Simulation summary

compound & space group & theory & result \\
\hline
Rb2InLaS4 & P2/m & SevenNet-l3i5 (machine-learned potential) & Voigt–Reuss–Hill shear modulus 18.63 GPa; Hill-averaged Young's modulus 48.01 GPa; VRH Poisson's ratio 0.288; speed of sound (longitudinal, polycrystalline) 3.963 km/s; shear sound speed (polycrystalline) 2.161 km/s; Debye temperature ΘD from the average sound velocity 234.2 K \\
PtNb5 & Cmmm & MACE-MPA-0 (machine-learned potential) & Voigt–Reuss–Hill shear modulus 57.52 GPa; Hill-averaged Young's modulus 157.6 GPa; VRH Poisson's ratio 0.370; speed of sound (longitudinal, polycrystalline) 5.197 km/s; shear sound speed (polycrystalline) 2.361 km/s; Debye temperature ΘD from the average sound velocity 304.1 K \\
AuVHf2 & P4/mmm & SevenNet-0 (machine-learned potential) & Voigt–Reuss–Hill shear modulus 32.86 GPa; Hill-averaged Young's modulus 91.61 GPa; elastic modulus C11 197.8 GPa; elastic modulus C12 121.2 GPa; elastic modulus C13 123.3 GPa; elastic modulus C33 171.0 GPa \\
SnMgF6 & Fm-3m & PBEsol+D3(BJ)-ATM & Voigt–Reuss–Hill shear modulus 38.42 GPa; Hill-averaged Young's modulus 99.15 GPa; elastic modulus C11 195.2 GPa; elastic modulus C12 20.62 GPa; elastic modulus C44 20.54 GPa \\
Mg3SnTe4 & R-3m & MACE-MPA-0 (machine-learned potential) & Voigt–Reuss–Hill shear modulus 23.96 GPa; Hill-averaged Young's modulus 60.04 GPa; elastic modulus C11 69.38 GPa; elastic modulus C12 24.74 GPa; elastic modulus C13 26.41 GPa; elastic modulus C33 70.52 GPa \\
SnBa3S4O & R3m & MACE-MPA-0 (machine-learned potential) & Voigt–Reuss–Hill shear modulus 11.37 GPa; Hill-averaged Young's modulus 31.24 GPa; elastic modulus C11 69.27 GPa; elastic modulus C12 51.43 GPa; elastic modulus C13 27.28 GPa; elastic modulus C33 43.90 GPa \\
ordered Ba0.25Sr0.75S & Cmmm & PET-OMat-S+D3(BJ) (machine-learned potential) & Voigt–Reuss–Hill shear modulus 31.32 GPa; Hill-averaged Young's modulus 77.55 GPa; VRH Poisson's ratio 0.238; speed of sound (longitudinal, polycrystalline) 4.850 km/s; shear sound speed (polycrystalline) 2.843 km/s; Debye temperature ΘD from the average sound velocity 307.9 K \\
ScTlTe2 & R3m & DFT-PBEsol & Voigt–Reuss–Hill shear modulus 20.73 GPa; Hill-averaged Young's modulus 52.67 GPa; elastic modulus C11 59.66 GPa; elastic modulus C12 22.77 GPa; elastic modulus C13 26.92 GPa; elastic modulus C33 74.40 GPa \\
Nb5TiSb2 & P-4m2 & MACE-MPA-0 (machine-learned potential) & Voigt–Reuss–Hill shear modulus 88.56 GPa; Hill-averaged Young's modulus 228.8 GPa; elastic modulus C11 316.1 GPa; elastic modulus C12 111.7 GPa; elastic modulus C13 120.0 GPa; elastic modulus C33 312.8 GPa \\
PtCo2Fe & P4/mmm & SevenNet-l3i5 (machine-learned potential) & Voigt–Reuss–Hill shear modulus 104.4 GPa; Hill-averaged Young's modulus 276.5 GPa; elastic modulus C11 403.9 GPa; elastic modulus C12 167.7 GPa; elastic modulus C13 225.6 GPa; elastic modulus C33 322.8 GPa \\
AlGaCaSe2S2 & P21 & PET-OMat-S (machine-learned potential) & Voigt–Reuss–Hill shear modulus 11.37 GPa; Hill-averaged Young's modulus 31.59 GPa; maximum zone-centre phonon frequency ω_max of the modelled cell 428.5 cm-1; formation energy referenced to the Cmcm phases of CaGaAlS4 and CaGaAlSe4 6.044 meV per atom; VRH Poisson's ratio 0.389; speed of sound (longitudinal, polycrystalline) 4.301 km/s \\
Al4As3Sb & Pmm2 & PET-OMAD-S (machine-learned potential) & Voigt–Reuss–Hill shear modulus 33.90 GPa; Hill-averaged Young's modulus 86.03 GPa; VRH Poisson's ratio 0.269; Vickers hardness HV from an empirical formula 5.119 GPa; speed of sound (longitudinal, polycrystalline) 5.259 km/s; shear sound speed (polycrystalline) 2.957 km/s \\
HgTiHf & P4/nmm & PET-OMAD-S (machine-learned potential) & Voigt–Reuss–Hill shear modulus 23.12 GPa; Hill-averaged Young's modulus 64.74 GPa; elastic modulus C11 118.0 GPa; elastic modulus C12 115.6 GPa; elastic modulus C13 88.03 GPa; elastic modulus C33 152.1 GPa \\
SrPbF6 & R-3 & SevenNet-l3i5 (machine-learned potential) & Voigt–Reuss–Hill shear modulus 7.59 GPa; Hill-averaged Young's modulus 20.84 GPa; elastic modulus C11 39.68 GPa; elastic modulus C12 27.08 GPa; elastic modulus C13 8.42 GPa; elastic modulus C33 83.02 GPa \\
Al4Se3O2 & C2/m & PET-MAD-S 1.6 (machine-learned potential) & Voigt–Reuss–Hill shear modulus 34.00 GPa; Hill-averaged Young's modulus 87.66 GPa; VRH Poisson's ratio 0.289; speed of sound (longitudinal, polycrystalline) 5.186 km/s; shear sound speed (polycrystalline) 2.824 km/s; Debye temperature ΘD from the average sound velocity 369.8 K \\
InTi2ScC & P4/mmm & PET-OMat-S (machine-learned potential) & Voigt–Reuss–Hill shear modulus 91.69 GPa; Hill-averaged Young's modulus 221.1 GPa; elastic modulus C11 275.8 GPa; elastic modulus C12 66.61 GPa; elastic modulus C13 49.11 GPa; elastic modulus C33 249.5 GPa \\